First-principles data

| Crystal | Symmetry | Method | Remark | Formation energy [eV per atom] | measured |
|---|---|---|---|---|---|
| B<sub>3</sub>N<sub>2</sub>As | P-6m2 | rev-vdW-DF2 | - | -0.22 | - |
| Mg2SnGeO6 | R3 | DFT-PBE | - | -2.07 | - |
| HgPbBi<sub>2</sub> | P3m1 | PW91 | doubtful: it includes the strain energy of another functional's geometry | 0.20 | - |
| Ir<sub>2</sub>CrO<sub>6</sub> | P4<sub>2</sub>/mnm | PBE+U | - | -1.58 | - |
| AlIn<sub>2</sub>GaO<sub>6</sub> | R3 | MACE-MPA-0 (machine-learned potential) | - | -2.11 | - |
| ordered RuGe<sub>0.75</sub>Si<sub>0.25</sub> | R3 | rev-vdW-DF2 | doubtful: it includes the strain energy of another functional's geometry | -0.23 | - |
| ScY<sub>2</sub>Al<sub>3</sub>N<sub>6</sub> | P3m1 | DFT-PBEsol | - | -1.38 | - |
| MoFeP<sub>2</sub> | P-3m1 | MACE-MPA-0 (machine-learned potential) | - | -0.53 | - |
| SiC | P3m1 | DFT-PBE | - | -0.27 | SiC (β, cubic, F-43m): formation enthalpy = -65 kJ/mol (298 K) |
| tantalum monosulfide | P-6m2 | DFT-r2SCAN | - | -0.79 | - |
| Cr<sub>3</sub>MnGaIn | P4mm | PET-OMat-S (machine-learned potential) | - | 0.11 | - |
| LiCuNiO2 | Pnma | PBE+U | - | -1.04 | - |
| CdSbSnBr | Pmmn | DFT-PBEsol | - | -0.26 | - |
| TaNbCo6 | P4/mmm | PET-OMat-S (machine-learned potential) | - | -0.20 | - |
| C7Si3 | R3m | DFT-PBEsol | - | 0.35 | - |
| MnRu<sub>3</sub>Pt<sub>2</sub>Pd<sub>2</sub> | Pmmm | MACE-MPA-0 (machine-learned potential) | not the ground state | -0.01 | - |
| Ti2NbN3 | C2/m | PET-MAD-S 1.6 (machine-learned potential) | - | -1.71 | - |
| cubic thallous iodide | - | r2SCAN+rVV10 | - | -0.91 | TlI (Cmcm): formation enthalpy = -29.6 kcal/mol, or -0.642 eV/atom (single crystal, 298 K) |
| InAgO | F-43m | SevenNet-0 (machine-learned potential) | - | -0.13 | - |
| CsPbCl<sub>2</sub>Br | P4/mmm | rSCAN | - | -1.68 | - |
| Cd<sub>3</sub>MgCu<sub>2</sub>O<sub>6</sub> | P31m | DFT (LDA) | - | -1.22 | - |
| HfRu<sub>5</sub> | F-43m | SevenNet-0 (machine-learned potential) | - | -0.02 | - |
| Ti2HfMoSi4 | Pmm2 | DFT-r2SCAN | - | -0.38 | - |
| TaNbSe<sub>5</sub> | Pmm2 | MACE-MPA-0 (machine-learned potential) | - | -0.38 | - |